Computed values

Task: estimate the revPBE result for D03 Fe3Ga (Fm-3m) (spins ferromagnetic).
Answer: magnetization M 1.7 Bohr magnetons per atom

Task: estimate the optB88-vdW result for SnReS3Se (P3m1) (+1.5% biaxial strain in the (0001) plane).
Answer: average DOS within approximately ±0.4 eV of the Fermi level 0.398 states/eV per atom, energy relative to the unstrained structure 5.457 meV per atom and mean biaxial stress (tension positive) 2.839 GPa

Q: What does PBEsol give for a free-standing 2D crystal of As2Te3 (+0.75% uniaxial strain along a shortest lattice vector)?
A: The energy relative to the unstrained structure is 0.225 meV per atom and the in-plane uniaxial stress (+ tensile, − compressive) is 0.306 N/m.

Task: estimate the PBE+D3(BJ) result for MoVS3Se (P3m1).
Answer: V/N 17 Å³/atom

Task: estimate the PBEsol result for AuAgCu2 (P4/mmm).
Answer: ΔHf 0.0 eV atom⁻¹

Task: estimate the SevenNet-l3i5 (machine-learned potential) result for InScN2 (P3m1).
Answer: elastic constant C44 60.24 GPa

Task: estimate the r2SCAN result for TiSiN2O (P21).
Answer: lattice parameter a 5.586 Å, cell parameter along the b axis 5.020 Å, c 5.657 Å, mass density 2.833 g/cm3, mean distance to the closest neighbouring atom 1.710 Å and interaxial angle β in the conventional cell 117.6 °

Task: estimate the PET-OMat-S (machine-learned potential) result for ScAlN2 (P4/mmm) (+1% biaxial strain in the (110) plane).
Answer: energy relative to the unstrained structure 2.557 meV per atom and mean biaxial stress (tension positive) 3.974 GPa

Q: What does rev-vdW-DF2 give for NbMoSe3Te (P3m1)?
A: The V/N is 22 Å³/atom.

Task: estimate the PBEsol result for glaserite K3NaS2O8.
Answer: VRH shear modulus G 20.58 GPa, VRH Young's modulus 51.50 GPa, elastic constant C11 65.48 GPa, elastic constant C12 24.58 GPa and elastic constant C13 14.58 GPa

Q: What does PBE give for brookite TiO2 (Pbca) (-4.5% biaxial strain in the (001) plane, other dimensions held)?
A: The mean distance to the closest neighbouring atom is 1.850 Å, the shortest Ti–neighbor distance in the first coordination shell is 1.841 Å and the distance from titanium to the furthest atom in its first coordination sphere is 2.014 Å.

Task: estimate the LDA result for Zn4TeSe3 (P-43m) (at 8 GPa) (remark: doubtful).
Answer: ε∞ (isotropic average) 8.180 and polarization-averaged long-wavelength refractive index 2.860

Q: What does HSE06@PBE give for S2SiO6 (P21/c)?
A: The theoretical E_gap is 7.0 eV.

Q: What does PBEsol give for ScNbNi2 (Pm) (+1.2% uniaxial strain along [100])?
A: The V/N is 15 Å³/atom.

Task: estimate the rigid-ion Morse (force field) result for ZrO2 (P42/nmc) (-1.5% biaxial strain in the (110) plane) (remark: doubtful).
Answer: energy relative to the unstrained structure 11.98 meV per atom and mean biaxial stress (tension positive) -11.93 GPa

Q: What does PBE give for Cs2CuAlCl6 (P4/mmm)?
A: The average DOS within approximately ±0.2 eV of the Fermi level is 0.106 states/eV per atom.

Task: estimate the PBEsol result for Nb2TiVO8 (Cm) (-0.75% uniaxial strain along [010]).
Answer: distance from vanadium to the furthest atom in its first coordination sphere 2.190 Å and avg. transverse strain εT 0.294 %

Task: estimate the LDA result for InAlO3 (Imma) (at 9 GPa).
Answer: lattice parameter a 5.135 Å, cell parameter along the b axis 7.290 Å, c 4.975 Å, mass density 6.769 g/cm3, mean distance to the closest neighbouring atom 1.896 Å and mean distance d_avg of the 12 nearest atoms from the In site 2.573 Å

Q: What does LDA give for Au5CuSn2 (Pmm2)?
A: The average DOS within approximately ±0.2 eV of the Fermi level is 0.278 states/eV per atom.

Task: estimate the PBE result for Li2PbIn (Cmcm).
Answer: V/N 21 Å³/atom

Task: estimate the MACE-MPA-0 (machine-learned potential) result for LaLuO3 (P3m1) (remark: without LO-TO splitting).
Answer: highest Γ-point phonon frequency 504 cm⁻¹

Q: What does rev-vdW-DF2 give for SnGe3Se3Te (Pm) (-4.5% biaxial strain in the (001) plane) (remark: doubtful)?
A: The energy relative to the unstrained structure is 21.40 meV per atom.

Q: What does PBE give for GaAlAs2 (Pmn21) (remark: doubtful: it includes the strain energy of another functional's geometry)?
A: The ΔE relative to the Cm configuration is -0.262 meV per atom.

Q: What does optB88-vdW give for a free-standing 2D crystal of PbSe (+4.8% biaxial strain in its plane)?
A: The ionization potential (IP) is 5.1 eV.